TASK predicts that a missing nitrogen atom with 2 added hydrogen atoms near the GaN(0001)/Al2O3 interface (6.2 Å deep in GaN, interface 2, N-face (000-1) GaN/Al2O3) (remark: one site in one model; a metastable level in HSE06; the same calculation in HSE06 missed its lab check) has a transition level above valence band of GaN (+1/0) of 3.09 eV and a transition level above valence band of GaN (0/-1) of 2.55 eV.